{"compound": "V2TaAsS6", "space_group": "Cm", "method": "PBE+D3(BJ)", "energy of formation [eV per atom]": -0.80}
{"compound": "cubic TiPtZn₂", "space_group": "Fm3̄m, cubic", "method": "GGA-PBE", "energy of formation [eV per atom]": -0.46}
{"compound": "monoclinic ordered PbS₀.₅Se₀.₂₅Te₀.₂₅", "space_group": "Pm, monoclinic", "method": "LDA", "energy of formation [eV per atom]": -0.49}
{"compound": "orthorhombic Tm₃Fe₂Ge₃", "space_group": "Cmcm, orthorhombic", "method": "GGA-PBE", "energy of formation [eV per atom]": -0.63}